Simulation summary

According to r2SCAN, PbCsBr2Cl (P4/mmm, No. 123) (remark: doubtful: the cell and its end members may not have kept one structure) has a ΔH_mix relative to CsPbBr3 (Pm-3m) and CsPbCl3 (Pm-3m) of 1.293 meV/atom.
At the PBEsol level, PbCsBrCl2 (P4/mmm, No. 123) (remark: doubtful: the cell and its end members may not have kept one structure) shows a ΔH_mix relative to CsPbBr3 (Pm-3m) and CsPbCl3 (Pm-3m) of 1.626 meV/atom.